Computed values

Formula; Symmetry; System; Functional; Remark; Result
decomposition of surface-bound CH3CH2I to surface-bound C2H5 and I on Mo(110) with 5.3 coadsorbed Br atoms per nm²; -; cell cross-section 1.12 nm^2; harmonic transition-state theory on rev-vdW-DF2; "this method missed its lab check on clean surfaces' barriers; the layer rearranges into a higher form than its reference, and a lower one may exist; any barrier to entering the layer is left out"; log10 of the reactive sticking probability at 300 °C, assuming no blocking by the layer -0.1
monoclinic InGaZnO4 (IGZO); P2/m, No. 10; native O interstitial complexed with a native O interstitial, no cation disorder, net spin moment per supercell 1 μB in charge state -1 and 0 μB in charge state -2; HISS + one-dimensional multiphonon theory with HSE06 coupling; "one charge is never the lowest (negative U); the pair isn't bound at some charges; from an extrapolated curve; other routes probably dominate; such values missed their lab check badly, and real capture can be far faster"; direct non-radiative multiphonon capture cross-section for holes at room temperature, defect initially in charge state -2 6.6e-17 cm²
H at the coincidence interface of Cu(111) with Mo(110); -; most stable interstitial site, one solute atom per 1.11 nm², matched at 10:8 surface cells, rotated by 5.3°, Mo strained by 0.3% and -1.7%; DFT-r2SCAN; "not checked against measurements; an idealized interface, with no sites tried inside the Mo"; E_seg relative to an interstitial site in bulk Cu (negative if bound) -0.42 eV
HfZrO4 (HZO); Pc, No. 7; substitutional Sc impurity at the Hf site complexed with a substitutional Ta impurity at the Hf site, polar orthorhombic phase, Hf and Zr in alternate (001) planes, charge +1, spin 1/2, about C1 symmetry, nucleus: Zr with 7 O at 2.02 to 2.27 Å, 2.27 Å from the atom with the most spin; r²SCAN on HSE06 geometries; "the isotropic part is numerically unsure by about 3 MHz; the isotropic part lacks core polarization; in a test radical the isotropic part was over 25% off the all-electron value"; isotropic hyperfine parameter a for zirconium-91 6.13 MHz
Al substituting for Si at the coincidence interface of Pnma NiSi(010) with Ta-terminated WC-type TaN(0001); -; one solute atom per 1.42 nm², matched at 5:19 surface cells, rotated by 7.4°, TaN strained by 3.5% and -3%; RPBE; "not checked against measurements; an idealized interface, with no sites tried inside the TaN"; segregation energy at the most stable site, relative to a substitutional site in bulk NiSi (negative = favorable segregation) -0.15 eV
amorphous In-Ga oxide (In:Ga = 2:1); -; "O atom (bonded to 3 In; 2.93 Å from the defect) at an O vacancy holding one H (charge +1; as H on metal; the missing O was bonded to 1 In and 2 Ga; nearest metals Ga at 1.9 Å, Ga at 2.5 Å, In at 2.6 Å, In at 2.9 Å and Ga at 3.6 Å)"; DFT-r2SCAN; "not checked against measurements; a learned potential made the glass; without the cell's charged background, about 0.2 eV higher per unit of positive charge; with the core hole its sign may differ"; "initial-state chemical shift of the O 1s binding energy from its mean in the defect-free film -0.45 eV; initial-state chemical shift of the O 1s XPS binding energy from the same atom's defect-free value 0.13 eV"
alpha-Al2O3; R-3c; Hf on Al's site next to Zr on Al's site, charge -1, spin 1/2, about C1 symmetry, nucleus: Al with 6 O at 1.82 to 1.99 Å, 3.5 Å from the atom with the most spin; r²SCAN on HSE06 geometries; the isotropic part lacks core polarization; "isotropic component of the aluminum-27 hyperfine interaction 23.3 MHz; b(²⁷Al) = (A∥ − A_iso)/2 0.40 MHz"
Ge(100)-(2×1), with one H on each dimer atom; -; etch step (*Ge)2(*GeH)GeF + F2(g) → (*Ge)(*GeH)GeF2 + *GeF (F2 breaking the Ge-Ge back bond), 1.28 nm² cell; rev-vdW-DF2//r²SCAN+rVV10; not checked against measurements; reaction energy ΔEr (product relative to isolated reactants) -5.66 eV
reaction Ni(dmap)2* → Ni(dmap)* + dmap* on Al/Ni-terminated NiAl(110) precovered with 1.8 dmap per nm²; -; 1.64 nm² cell, dmap: 1-dimethylamino-2-propoxide; harmonic transition-state theory on rev-vdW-DF2; "this method missed its lab check on clean surfaces' barriers; the layer rearranges into a higher form than its reference, and a lower one may exist; the search may have missed a lower arrangement of the layer; any barrier to entering the layer is left out; DFT didn't follow the whole path; may be too fast, as any rise to the separated fragments isn't counted"; log10 of the reactive sticking probability at 300 °C, assuming no blocking by the layer -7.9
H-terminated Si(100)-(2×1) (one H per dimer atom); -; one impact of a neutral 50 eV Ar atom, incident at 55° from the normal, on a line that passes 1.74 Å from H 1.4 Å above the top and 0.54 Å from H 1.4 Å above the top, slab at 0 K, at the moment of the greatest force on the projectile; RPBE on r²SCAN geometries; "not checked against measurements; one trajectory, not a mean"; E_pot − E_pot(slab at rest, projectile at ∞) 11.69 eV
a-HfO2 surface at a coverage of 6.7 OH/nm²; -; "band of the bend of OH bonded to two Hf (the 2nd highest in wavenumber of 5 such; one mode per cell) at the reacting site after the step O-H* + O-HfCl3* → (O)2HfCl2* + HCl (earlier: HfCl4 binds at O-H and loses Cl as HCl), supercell cross-section 1.2 nm²"; rev-vdW-DF2; "such values missed their lab check in r2SCAN+rVV10; one small patch, and a learned potential made the glass; the product may have lower forms"; vibrational frequency in the harmonic approximation 884 cm⁻¹
adsorbed Au monomer on compressively strained Cu(110) (1.5%, biaxial); -; -; transition-state theory on PBEsol with r²SCAN+rVV10's prefactor; "not checked against measurements; the prefactor is assumed, and may be tenfold off"; "adatom-surface atom exchange rate per path at 25 °C 5.8e+06 s⁻¹; adatom-surface atom exchange rate per path at 100 °C 7.1e+07 s⁻¹; adatom-surface atom exchange rate per path at 250 °C 1.2e+09 s⁻¹; adatom-surface atom exchange rate per path at 400 °C 6.1e+09 s⁻¹"
adsorbate-free wurtzite ZnO(10-10); -; ligand transfer O* + GeF4 → O-GeF3* + F*, which hands F to a top Zn atom (originally bonded to 3 O), 1.34 nm^2 surface supercell; transition-state theory on ωB97M-V//r²SCAN+rVV10; "not checked against measurements; a higher saddle may lie on the way; the saddle covers only a later part of the step"; "log10 k (k in s⁻¹) at 150 °C, starting from the adsorbed state 3.5; log10 k (k in s⁻¹) at 250 °C, starting from the adsorbed state 5.1; log10 k (k in s⁻¹) at 350 °C, starting from the adsorbed state 6.2"
cleavage of the Sn-O bond of a Sn(CH3)(OH)2-OSn(OH)2CH3 model cluster (tin-oxo resist) by the anion H2PO4⁻ in water; -; 3 extra explicit H2O, [etchant] = 1 M, incoming ligand coordinates to the metal first; ωB97M-V/C-PCM//B3LYP-D4; "this method missed its lab check; no saddle was found, so a constrained structure stands in for it; includes the metal's uptake of water; the metal may hold too few waters; forms with a further bridge, which can be much lower, were left out"; Gibbs energy of the third transition state relative to the separated reactants (Sn-O forms and Sn-O breaks, 25 °C) -34.0 kJ/mol
4H-silicon carbide; -; substitutional Mg impurity at the Si site complexed with interstitial F, 4H polytype, charge +1, spin 1, on the quasi-cubic site of Si, about Cs symmetry, nucleus: Si with 4 C at 1.85 to 1.95 Å and 1 Mg at 2.58 Å, 1.87 Å from the atom with the most spin, mean of 2 alike; DD-PBE0 on HSE06 geometries; -; atomic spin population (Voronoi partitioning) 0.010 electrons
monoclinic gallium oxide; -; substitutional F impurity at the O site complexed with a substitutional Fe impurity at the Ga site, charge 0, spin 2, on the O site with 3 Ga at a mean 1.91 Å and the Ga site with 6 O at a mean 2.00 Å, about C1 symmetry, nucleus: O with 2 Ga at 1.80 to 1.90 Å and 1 Fe at 2.06 Å, 2.06 Å from the atom with the most spin; DD-PBE0 on HSE06 geometries; -; "isotropic hyperfine parameter a for ¹⁷O -11.3 MHz; axial component of the ¹⁷O hyperfine tensor, (A∥ − A_iso)/2 -1.76 MHz; ¹⁷O nuclear quadrupole coupling e²Qq/h -4.47 MHz; atomic spin population (Voronoi partitioning) 0.046 electrons"
wurtzite CdSe; P63mc; interstitial Au; HSE06 + a hydrogenic model with r²SCAN's band mass; "a lower state may be missing; spin-orbit coupling matters here, and is left out; less sure for a partly filled d or f shell; this method missed its lab check"; "E(1+/0) - E_VBM 1.57 eV; E_CBM - E(1+/0) 0.02 eV"
decomposition of adsorbed Ir(CH2CHCH2)(CO)3 to adsorbed Ir(CH2CHCH2)(CO)2 and adsorbed CO on Ir(111) with 7.4 preadsorbed O atoms per nm²; -; cell cross-section 1.61 nm^2; r²SCAN+rVV10//rev-vdW-DF2; "the same calculation in rev-vdW-DF2 missed its lab check on clean surfaces' barriers; a ligand is bound by another atom than usual; an adsorbed state may be short-lived"; activation energy (Ea) relative to the adsorbed reactant state 0.07 eV
wurtzite ZnO doped with Ga (12.5% of cation sites), charge-compensated by cation vacancies (6.25% of cation sites); -; cell and ions relaxed to zero stress, single Zn39Ga6O48 SQS cell; DFT-HSE06; not checked against measurements; "unit-cell edge length a 3.253 Å; c-axis lattice parameter 5.193 Å"
Si substituting for Cu at the coincidence interface of Al-terminated θ-CuAl2(001) with Ti(0001); -; one solute atom per 1.08 nm², with Ti strained 0.1% and -3.6% to fit a 3:15 surface-cell match at 15° rotation; DFT-r2SCAN; "this method missed its lab check; an idealized interface, with no sites tried inside the Ti; the partner has distorted; the host has moments that may be an artifact; the interface was relaxed in a higher electronic state; the conductor would break within itself first; the fracture surfaces are metastable"; "free-surface minus interface segregation energy per solute atom (Rice-Wang, negative = embrittling), with the solute on the Ti fracture surface 0.41 eV; change in ideal work of separation per area, solute remaining on the Ti surface 0.06 J m⁻²"
pristine (0001) facet of hexagonal-phase La2O3; -; "O atom (in C5H7O2; bonded to C, and to 2 La of the surface) of reacted acetylacetone (enol) (split into C5H7O2 (on La) and H (on O)), adsorbed at a surface density of 0.83 × 10¹⁴ per cm²"; r²SCAN ΔSCF on r²SCAN+rVV10 geometries; "its lab check passed, but had no case like this; the substrate's O line converged slowly; other products may be lower; a little less sure, as it converged slowly"; "O 1s BE shift from the substrate signal 3.00 eV; final-state (screening) contribution to the O 1s binding energy shift from the substrate line 1.00 eV"
tetragonal P42/nmc HfO2 with Al and Ta substituting 6.25% and 6.25% of the cations, respectively; -; lattice-matched to the polar phase's (001) plane under 0% biaxial strain, own minimum-energy orientation, cation disorder from a single Hf28Al2Ta2O64 SQS; DFT-PBEsol; "the same calculation in r2SCAN+rVV10 missed its lab check; the tetragonal cell is distorted, and is tetragonal only on average"; relative energy with respect to the ferroelectric Pca2_1 film 29.6 meV per formula unit
2H-stacked MoS2 (P63/mmc) in which selenium substitutes for 2.08% of the sulfur atoms (impurity density 7.7×10²⁰ cm⁻³); -; bulk layered material, ordered neutral dopants, lattice constants fixed at pristine r2SCAN+rVV10 values, SOC neglected; HSE06 on r²SCAN+rVV10 geometries; not checked against measurements; "number of free carriers per dopant atom in the host bands 0.00; computed Eg (undoped host) 1.489 eV; energy separation of filled and empty bands in the doped crystal at the calculated k-points 1.474 eV"
zincblende gallium arsenide; -; substitutional Pd impurity at the Ga site, lowest-energy configuration for each charge state; DFT-HSE06; the spin is unsure; "E_f(strained) − E_f(unstrained) for q = -1 at EF = E_VBM, hydrostatic ΔV/V0 = -1.5% 0 meV; E_f(strained) − E_f(unstrained) for q = -1 at EF = E_VBM, hydrostatic ΔV/V0 = +1.5% -1 meV; change in defect formation energy at -2% biaxial strain in the (001) plane, most favorable orientation, charge state -1, Fermi level at the VBM -197 meV; change in defect formation energy at +2% biaxial strain in the (001) plane, most favorable orientation, charge state -1, Fermi level at the VBM -219 meV; formation energy at -1% strain under [110] uniaxial stress relative to the unstrained crystal, charge state -1, energetically most favourable orientation, Fermi level at the valence band maximum -83 meV; formation energy at +1% strain under [110] uniaxial stress relative to the unstrained crystal, charge state -1, energetically most favourable orientation, Fermi level at the valence band maximum -93 meV"
HfO2/SiO2/Si(110); -; "O atom (bonded to 3 Hf at 2.00 to 2.20 Å; 2.7 Å from the defect's centre; 4.8 Å into the amorphous HfO2 from the SiO2/HfO2 interface nearest the channel's lower face) at interstitial H (charge -1; 3.7 Å into the amorphous HfO2 from the SiO2/HfO2 interface nearest the channel's lower face) in a stack"; HSE06 ΔSCF; "atoms' shifts narrowly missed their lab check; one small model of the interface; includes a wider rearrangement of the stack; includes this model's interface dipole"; O 1s BE shift vs. the mean BE inside defect-free a-SiO2 on the channel's top surface -1.63 eV
zincblende aluminum arsenide; -; antisite Al on the As sublattice, total spin moment of 3 μB in the +1 charge state and 2 μB in the 0 charge state; DFT-r2SCAN; such energies were too low in their lab check; "vertical emission energy for radiative capture of an electron by the defect in charge state +1 1.00 eV; vertical defect-to-conduction-band transition energy, initial charge 0 1.54 eV; vertical luminescence energy for valence-band hole capture, initial defect charge 0 0.27 eV; Franck-Condon photoionization energy for hole release from charge +1 0.81 eV"
bare, unpassivated (10-10) GaN; -; "C atom (bonded to H, 2 C and Ru; C-C 1.42 to 1.43 Å, C-Ru 2.13 Å; one of 7 alike) of intact adsorbed RuCp2, adsorbed at a surface density of 1.01 × 10¹⁴ per cm²"; r²SCAN ΔSCF on r²SCAN+rVV10 geometries; "not checked against measurements; partly dissociated, with a bond stretched by over 18%"; "core-level C 1s binding-energy shift (relative to C bonded to H, 2 C and Ru in gaseous RuCp2) -0.31 eV; initial-state part of the C 1s shift (relative to C bonded to H, 2 C and Ru in gaseous RuCp2) 0.92 eV; final-state (screening) part of the C 1s shift (relative to C bonded to H, 2 C and Ru in gaseous RuCp2) -1.23 eV"
rearranged form of amorphous SiO2 with OH, after adsorbing 0.7 HCl per nm²; -; reaction HCl(g) → HCl(surface, split or whole), 1.45 nm² cell; r²SCAN+rVV10; "not checked against measurements; a rebuilt layer, which a real surface needn't reach; one patch of a glass that a learned potential made"; integral reaction energy at this coverage, averaged from zero coverage -0.67 eV
glassy GeSe2; -; one HF molecule, at one cell's bottleneck, in a ring of 10 Ge and 10 Se atoms, centred 2.55 Å from the nearest atom of the undisturbed glass, closest contact H to Se 2.11 Å; rev-vdW-DF2 on r²SCAN+rVV10 geometries; "not checked against measurements; a learned potential made the glass"; "permeation activation energy EP (maximum along the most favorable pathway through the glass, measured from the free gas) 0.00 eV; diffusion barrier (highest point on the lowest-barrier path through the glass, relative to the lowest-energy site) 0.41 eV"
monoclinic ZrO2; P21/c; N on O's site next to N on O's site, charge -1, spin 1/2, on the O site with 4 Zr at a mean 2.21 Å and the O site with 4 Zr at a mean 2.21 Å, about Ci symmetry, nucleus: O with 3 Zr at 2.04 to 2.13 Å, 2.97 Å from the atom with the most spin, mean of 2 alike; DFT-HSE06; this charge is never the stable one; "isotropic hyperfine parameter a for ¹⁷O -3.19 MHz; axial component of the ¹⁷O hyperfine tensor, (A∥ − A_iso)/2 -1.26 MHz; ¹⁷O nuclear quadrupole coupling e²Qq/h -0.61 MHz; asymmetry parameter η 0.55; atomic spin population (Voronoi partitioning) 0.006 electrons; spin-up minus spin-down p occupation in the atom's PAW sphere 0.005 electrons"
BaF2 surface with (111) orientation; -; reaction Ba(CH3)2* → Ba vacancy + Ba(CH3)2(g) at a top Ba atom (originally bonded to 7 F), 1.48 nm^2 surface supercell; RPBE//r²SCAN+rVV10; not checked against measurements; E_des of the etch product 3.47 eV
regular Al atom (as a self-trapping site) near the interface of amorphous Al2O3 on amorphous InGa3Zn2O8; -; 1.9 Å into the amorphous Al2O3 from interface 2, at a site bonded to 4 O, Fermi level at the VBM of amorphous InGa3Zn2O8; DFT-r2SCAN; "one site in one model; not checked against measurements"; formation energy from the neutral site as built, charge 0 0.00 eV